Calculated properties

Compound, Symmetry, System, Theory, Result
W3Ru2Ni, P4/mmm, -, HSE03, stiffness matrix element C33 413.2 GPa; stiffness matrix element C44 165.8 GPa; Poisson's ratio from the Hill-averaged bulk and shear moduli 0.315; polycrystalline longitudinal sound velocity 5.508 km s⁻¹; vt (polycrystal) 2.864 km s⁻¹; elastic-constant Debye temperature TD 395.0 K
Sr2SnTe3, P-3m1, lattice parameters set to Ca2SnTe3 values, DFT (PBEsol), stiffness matrix element C33 77.81 GPa; stiffness matrix element C44 50.19 GPa; Poisson's ratio from the Hill-averaged bulk and shear moduli 0.300; polycrystalline longitudinal sound velocity 3.941 km s⁻¹; vt (polycrystal) 2.105 km s⁻¹; elastic-constant Debye temperature TD 221.8 K
Hf2NbS5Te, P3m1, -, rVV10, stiffness matrix element C33 47.02 GPa; stiffness matrix element C44 11.55 GPa; Poisson's ratio from the Hill-averaged bulk and shear moduli 0.248
SrY3Mg4, P4/mmm, lattice parameters set to SrCa3Mg4 values, DFT (r2SCAN), stiffness matrix element C33 36.94 GPa; stiffness matrix element C44 29.12 GPa; Poisson's ratio from the Hill-averaged bulk and shear moduli 0.209; polycrystalline longitudinal sound velocity 4.192 km s⁻¹; vt (polycrystal) 2.541 km s⁻¹; elastic-constant Debye temperature TD 261.4 K
LiGeP, R3m, -, DFT (PBEsol), stiffness matrix element C33 51.09 GPa; stiffness matrix element C44 15.10 GPa; Poisson's ratio from the Hill-averaged bulk and shear moduli 0.242; polycrystalline longitudinal sound velocity 4.919 km s⁻¹; vt (polycrystal) 2.871 km s⁻¹; elastic-constant Debye temperature TD 358.7 K
YSc2SnC, P4/mmm, -, DFT (r2SCAN), stiffness matrix element C33 212.4 GPa; stiffness matrix element C44 66.80 GPa; Poisson's ratio from the Hill-averaged bulk and shear moduli 0.186; polycrystalline longitudinal sound velocity 6.327 km s⁻¹; vt (polycrystal) 3.929 km s⁻¹; elastic-constant Debye temperature TD 473.8 K
Zr3MoCN3, P4/mmm, -, hybrid DFT (HSE06), stiffness matrix element C33 634.5 GPa; stiffness matrix element C44 150.3 GPa; Poisson's ratio from the Hill-averaged bulk and shear moduli 0.255; polycrystalline longitudinal sound velocity 8.134 km s⁻¹; vt (polycrystal) 4.663 km s⁻¹; elastic-constant Debye temperature TD 682.5 K
BaAl2HfO6, R-3, -, DFT (PBEsol), stiffness matrix element C33 187.8 GPa; stiffness matrix element C44 25.77 GPa; Poisson's ratio from the Hill-averaged bulk and shear moduli 0.292; polycrystalline longitudinal sound velocity 5.887 km s⁻¹; vt (polycrystal) 3.191 km s⁻¹; elastic-constant Debye temperature TD 438.3 K
Co4NiAl5, P4/mmm, -, DFT (PBEsol), stiffness matrix element C33 226.0 GPa; stiffness matrix element C44 146.7 GPa; Poisson's ratio from the Hill-averaged bulk and shear moduli 0.279; polycrystalline longitudinal sound velocity 7.133 km s⁻¹; vt (polycrystal) 3.950 km s⁻¹; elastic-constant Debye temperature TD 582.9 K
CdZn2Bi2, P-3m1, -, DFT (PBEsol), stiffness matrix element C33 77.32 GPa; stiffness matrix element C44 11.68 GPa; Poisson's ratio from the Hill-averaged bulk and shear moduli 0.390; polycrystalline longitudinal sound velocity 2.723 km s⁻¹; vt (polycrystal) 1.158 km s⁻¹; elastic-constant Debye temperature TD 132.7 K
Mn2C, P63/mmc, lattice parameters set to Mn2N values, HISS, stiffness matrix element C33 770.7 GPa; stiffness matrix element C44 186.9 GPa; Poisson's ratio from the Hill-averaged bulk and shear moduli 0.224; polycrystalline longitudinal sound velocity 8.397 km s⁻¹; vt (polycrystal) 5.010 km s⁻¹; elastic-constant Debye temperature TD 806.1 K
Ti2N2Se, P-3m1, -, DFT (PBEsol), stiffness matrix element C33 249.2 GPa; stiffness matrix element C44 84.19 GPa; Poisson's ratio from the Hill-averaged bulk and shear moduli 0.309; polycrystalline longitudinal sound velocity 6.964 km s⁻¹; vt (polycrystal) 3.662 km s⁻¹; elastic-constant Debye temperature TD 524.4 K